Simulation summary

MgY$_{2}$Se$_{3}$, (001)-oriented film, about 9 Å thick (on the ordered crystal's own axes) by HSE06 -> average DOS within approximately ±0.2 eV of the Fermi level 0.482 states/eV per atom
Cu$_{3}$GeO$_{4}$, (010)-oriented film, about 11 Å thick (on the ordered crystal's own axes), with S for the outermost O by HSE06 -> average DOS within approximately ±0.2 eV of the Fermi level 0.085 states/eV per atom, spin polarisation of the electronic states near the Fermi level -8.58 %, maximum atom-resolved spin moment 0.452 μ_B
Ag3Cu7 in P4/mmm, (101) surface, 8.4 Å film by HSE06 -> average DOS within approximately ±0.2 eV of the Fermi level 0.257 states/eV per atom
RuPtAl4 in R-3m, (11-20) surface, 4.1 Å film by AM05 -> average DOS within approximately ±0.2 eV of the Fermi level 0.636 states/eV per atom
LaTiSb2 in P4/nmm by PBEsol -> average DOS within approximately ±0.2 eV of the Fermi level 0.784 states/eV per atom, polycrystalline shear modulus in the Voigt-Reuss-Hill approximation 40.59 GPa, Hill Young's modulus E$_{H}$ 103.3 GPa, second-order elastic constant C$_{11}$ 113.8 GPa, second-order elastic constant C$_{12}$ 62.81 GPa, second-order elastic constant C$_{13}$ 54.62 GPa
Ag$_{3}$Cu$_{2}$ in #123, (110) surface, 8.0 Å film by r2SCAN+SOC -> average DOS within approximately ±0.2 eV of the Fermi level 0.306 states/eV per atom
Y$_{3}$NiIn$_{2}$Ga$_{3}$ in #189, (10$\bar{1}$0) surface, 6.1 Å film by r2SCAN -> average DOS within approximately ±0.2 eV of the Fermi level 0.783 states/eV per atom
HfPdNi in I4mm by r2SCAN -> average DOS within approximately ±0.2 eV of the Fermi level 0.671 states/eV per atom, Fermi velocity averaged over the Fermi surface 3.673 10⁵ m/s